{"formula": "hydroxylated (001) face of anatase-phase TiO2 bearing 4.7 terminal OH groups per square nanometer", "case": "surface O atom (bonded to H and Ti, and to Ti of the adsorbate; donating an H bond to O; level with the adsorbate-free surface's top heavy atom) beside the adsorbed product of the step O-Ti(OiPr)3* + O3 → O-Ti(OiPr)2(OCMe2-OOOH)* (earlier: Ti(OiPr)4 binds at O-H and loses OiPr as iPrOH), adsorbate coverage of 0.78 per nm²", "xc": "r2SCAN+rVV10", "remark": "the real surface's full reconstruction is left out; the product may have lower forms", "O-H bond distance [Å]": 0.98, "O-Ti bond distance [Å]": 1.88, "surface–adsorbate O–Ti bond length [Å]": 2.20, "H···O hydrogen-bond length (as donor) [Å]": 2.07}